| Formula | System | Functional | pre-recoil Cl–Si bond distance between the kicked species and the surface [Å] | Atoms-in-molecules (AIM) charge on the kicked Cl before the impulse [e] |
|---|---|---|---|---|
| initially bare Si(100), with buckled dimers (p(2×2)), then modified (added Cl: 5.1 per nm²) | recoil ejection of Cl from the surface, kick along the outward normal to the Cl atom, which has 1 Cl-Si bond to the surface and is outermost, 1.18 nm² cell at 0 K | r²SCAN | 2.06 | -0.74 |